{"formula": "In4TeSeS2", "sg": "P3m1", "xc": "PBE+D3(BJ)", "compression modulus [GPa]": 27}
{"formula": "Zn2HfSnO6", "sg": "R3", "xc": "GGA-PBEsol", "compression modulus [GPa]": 185}
{"formula": "NbF5", "sg": "I4/m", "case": "on the lattice of BiF5", "xc": "PBE+D3(BJ)", "compression modulus [GPa]": 11}
{"formula": "Nb2PtCu", "sg": "P4/mmm", "xc": "SevenNet-l3i5 (machine-learned potential)", "compression modulus [GPa]": 177}
{"formula": "GaN", "sg": "P-6m2", "xc": "LDA", "remark": "doubtful: it relaxed to a cell whose proportions differ from the given one's by over 8%", "compression modulus [GPa]": 118, "measured": "GaN (hexagonal, P63mc): bulk modulus 193 GPa (Voigt average of measured single-crystal stiffnesses)"}
{"formula": "SrHg", "sg": "Pm-3m", "xc": "PET-OMAD-S (machine-learned potential)", "compression modulus [GPa]": 31}
{"formula": "cubic PbZrO3", "sg": "Pm-3m", "xc": "GGA-PBE", "compression modulus [GPa]": 157, "measured": "PbZrO3 (Pbam): bulk modulus 102 GPa"}
{"formula": "Na2CdPbO4", "sg": "I-4m2", "case": "at 3 GPa", "xc": "MACE-MPA-0 (machine-learned potential)", "compression modulus [GPa]": 90}
{"formula": "MgSnAs2", "sg": "P3m1", "xc": "PET-OMAD-S (machine-learned potential)", "compression modulus [GPa]": 45}
{"formula": "Nb5TiN6", "sg": "P-3m1", "xc": "SevenNet-l3i5 (machine-learned potential)", "compression modulus [GPa]": 280}
{"formula": "Ga4Al2N3P3", "sg": "P3m1", "xc": "SevenNet-l3i5 (machine-learned potential)", "compression modulus [GPa]": 96}
{"formula": "Zn2SSe", "sg": "P3m1", "xc": "PET-OMat-S (machine-learned potential)", "compression modulus [GPa]": 62}